NbNi4Sb (F-43m)
functional: PBE
density: 9.27 g/cm³
energy above competing phases: 191 meV/atom
cohesive energy: 4.89 eV/atom
states at Fermi level: 1.08 per eV per atom

BaCd2P2 (I41/amd)
functional: PBE
density: 4.58 g/cm³
energy above competing phases: 143 meV/atom
cohesive energy: 2.55 eV/atom